Calculations on Cu4CdBaO6 in C2/m with MACE-MPA-0 (machine-learned potential) yield an incompressibility of 88 GPa.
With PET-MAD-S 1.6 (machine-learned potential), we obtain for Rb3Na2AuSb2 in R-3m an incompressibility of 19 GPa.
With MACE-MPA-0 (machine-learned potential), we obtain for Pt3Ta5 in Cmmm an incompressibility of 228 GPa.
With DFT (PBEsol), we obtain for HfKO3 in C2/m an incompressibility of 110 GPa.
Calculations on Pd2Pt2La4As3P in Imm2 with MACE-MPA-0 (machine-learned potential) yield an incompressibility of 96 GPa.
With DFT (PBEsol), we obtain for Al5As2P2Sb in Imm2 an incompressibility of 73 GPa.
Calculations on TaNb3C3 in Cmcm with PET-OMAD-S (machine-learned potential) yield an incompressibility of 251 GPa.
With PET-MAD-S 1.6 (machine-learned potential), we obtain for InPdSr in P-62m an incompressibility of 56 GPa.
With DFT (PBEsol), we obtain for Co2Cu2Cl6IBr in P1 an incompressibility of 7 GPa.
Calculations on Zr3N2 in R3m with PET-OMat-S (machine-learned potential) (remark: doubtful: the cell is unstable against strain in DFT) yield an incompressibility of 165 GPa.
With DFT (r2SCAN), we obtain for B1 PbS an incompressibility of 58 GPa. As measured, it has a bulk modulus of 59.33 GPa (rock salt, single crystal, from stiffness constants).
With PET-MAD-S 1.6 (machine-learned potential), we obtain for Ca2Mg3InZn8 in P-4m2 an incompressibility of 53 GPa.
With DFT (PBEsol), we obtain for Pd6Pt2Nb in C2/m an incompressibility of 228 GPa.
With hybrid DFT (HSE06), we obtain for PtLaGe2 in Cmcm an incompressibility of 109 GPa.
With PET-OMat-S (machine-learned potential), we obtain for TiHfWS6 in P312 an incompressibility of 105 GPa.
With PET-MAD-S 1.6 (machine-learned potential), we obtain for Sc2Ir3Ga in P-3m1 an incompressibility of 188 GPa.
Calculations on GaAuZr in F-43m with N12 yield an incompressibility of 125 GPa.
Calculations on Ga3InIr4La2 in P-4m2 with BLYP yield an incompressibility of 110 GPa.
With DFT (PBEsol), we obtain for TiNbPdZn in P4mm an incompressibility of 160 GPa.
With MACE-MPA-0 (machine-learned potential), we obtain for SnCo4Mn4Ti4Ge3 in P-43m an incompressibility of 162 GPa.
Calculations on GaBeSiN3 in Cc with DFT (PBEsol) yield an incompressibility of 213 GPa.
With MACE-MPA-0 (machine-learned potential), we obtain for Ti2Pd2Ag in P4/mbm an incompressibility of 124 GPa.
With hybrid DFT (HSE06), we obtain for PdK2Te2 in Cmc2_1 an incompressibility of 23 GPa.
Calculations on CuPdLaCa in Pm with PET-OMat-S (machine-learned potential) yield an incompressibility of 48 GPa.